First-principles data

crystal & system & method & remark & Ni 2p3/2 core-level shift with respect to the substrate line [eV] \\
\hline
clean (010) face of orthorhombic NiSi (Pnma, shortest axis b) & surface Ni atom (bonded to 4 Si, and to Cl of the adsorbate; 0.1 Å above the adsorbate-free surface's top heavy atom; one of 2 alike) beside intact adsorbed SiHCl3, θ = 0.89 nm⁻² & PBEsol ΔSCF on r2SCAN+rVV10 geometries & its lab check passed, but had no case like this; the thin slab distorts; the surface is metastable, as it has a lower form; at best metastable, as a reacted form is lower & -0.82 \\